Calculated properties

formula	space group	case	method	remark	result
PdNiGeSi	No. 6	-	r2SCAN	-	density of states within about 0.2 eV of the Fermi level 0.286 states/eV per atom
Fe$_2$CoPd	No. 123	+1.6% uniaxial strain along [100]	r2SCAN	-	density of states within about 0.2 eV of the Fermi level 0.396 states/eV per atom; mean Fermi velocity 5.009 10⁵ m/s; spin polarisation near the Fermi level -44.03 %; largest spin moment on one atom 3.290 μB
W$_3$GeSi$_5$	No. 42	+4.5% biaxial strain in the (001) plane, other dimensions held	PBEsol	doubtful: the average over energy may be far from the value at the Fermi level itself, and can even change the other way	density of states within about 0.2 eV of the Fermi level 0.110 states/eV per atom
SnSi$_4$C$_3$Ge$_2$	No. 156	at 2.5 GPa	RPBE	-	density of states within about 0.2 eV of the Fermi level 0.143 states/eV per atom
Pb3Si	P-4m2	-	PBE	-	density of states within about 0.2 eV of the Fermi level 0.267 states/eV per atom; mean Fermi velocity 6.274 10⁵ m/s
SrSbP	P4/nmm	+1.6% biaxial strain in the (001) plane	PBEsol	doubtful: the k-mesh, or the interpolation on it, may be too coarse	density of states within about 0.2 eV of the Fermi level 0.104 states/eV per atom
HfTaC$_2$	No. 166	-	MS2	-	density of states within about 0.2 eV of the Fermi level 0.274 states/eV per atom; mean Fermi velocity 7.620 10⁵ m/s
Hg$_2$Ga$_2$SSe$_3$	No. 156	-	LDA	-	density of states within about 0.2 eV of the Fermi level 0.424 states/eV per atom
NaIn	No. 166	-	PBE	-	density of states within about 0.2 eV of the Fermi level 0.462 states/eV per atom; mean Fermi velocity 8.908 10⁵ m/s
Ni$_6$MgAlC$_2$	No. 123	at 10 GPa	r2SCAN	-	density of states within about 0.2 eV of the Fermi level 0.495 states/eV per atom
Sc$_2$AgSn	No. 216	-	PBEsol	-	density of states within about 0.2 eV of the Fermi level 1.675 states/eV per atom; mean Fermi velocity 1.442 10⁵ m/s
HfVSiO6	P3m1	at 10 GPa	r2SCAN+rVV10	-	density of states within about 0.2 eV of the Fermi level 0.538 states/eV per atom; spin polarisation near the Fermi level 100 %; largest spin moment on one atom 1.145 μB